GGA-PBEsol predicts that La2ZrTiSiGe (space group P222) (2 + 2 superlattice) has an E<sub>form</sub> of -0.6 eV per atom.

GGA-PBEsol predicts that yttrium disulfide (YS<sub>2</sub>) (space group Immm) has a V/N of 22 Å³ per atom.

PET-OMat-S (machine-learned potential) gives Pt<sub>6</sub>PdCoSi<sub>4</sub> (space group Pm) a V/N of 15 Å³ per atom.

GGA-PBEsol predicts that AuCuNi<sub>4</sub> (space group P-3m1) (superlattice with 1/1 periodicity) has a N(E) within ~0.4 eV of E<sub>F</sub> of 1.332 states/eV per atom, a spin polarization P close to the Fermi level of -56.18 % and a maximum spin magnetic moment on a single atom of 0.556 μ_B.